| Compound | Space group | Case | Method | Remark | Result |
|---|---|---|---|---|---|
| MoSi2 | I4/mmm, #139 | Ag incorporated on the Mo sublattice | RPBE + defect scattering theory | not checked against measurements; only the initial slope, as a whole at.% may add far less | residual resistivity in the dilute limit (averaged over directions) 130 μΩ cm per at.% |
| Al2La | Fd-3m, #227 | Al vacancy defect | LAK + defect scattering theory | not checked against measurements | residual resistivity in the dilute limit 28.2 μΩ cm per at.% |
| Al6Re | Cmcm | interstitial Re | PBEsol + defect scattering theory | not checked against measurements; only the initial slope, as a whole at.% may add far less; a host atom left its site as it relaxed; may depend on the cell's size; another form has nearly the same energy | residual resistivity in the dilute limit (averaged over directions) 123 μΩ cm per at.% |
| Al3Ir | P63/mmc, #194 | C at an interstitial site | LAK + defect scattering theory | not checked against measurements; the lattice has imaginary phonons in one or more functionals; may depend on the cell's size; spin-orbit coupling would change it | residual resistivity in the dilute limit (averaged over directions) 33.8 μΩ cm per at.% |